hydroxylated α-Al2O3 (0001) facet with bridge-bonded OH at a surface concentration of 15.3/nm², O atom (in H2HfO2; bonded to H and Hf; one of 2 alike) of the adsorbed product of the step O-H* + O-Hf(OH)3* → (O)2Hf(OH)2* + H2O (earlier: HfCl4 binds at O-H and loses Cl as HCl, then H2O replaces the grafted group's Cl with OH, releasing HCl (three times)), 0.73 nm⁻² coverage by r2SCAN on r2SCAN+rVV10 geometries (remark: the product may have lower forms) → range of the initial-state O 1s shifts over the like atoms (highest less lowest) 0.33 eV